Crystal; Symmetry; Theory; Remark; Result
Cu3AlO6; Pmma; r²SCAN+U; the magnetic order is undecided; "largest local moment 0.78 Bohr magnetons; μ_0M 0.18 T; magnitude of the spin polarization at the Fermi level 23 %; energetic preference for ferromagnetism over the lowest-lying alternative ordering 1 meV per magnetic atom"
VCrGaN; Pmma; r2SCAN; -; "largest local moment 2.34 Bohr magnetons; μ_0M 0.00 T; magnitude of the spin polarization at the Fermi level 0.00 %"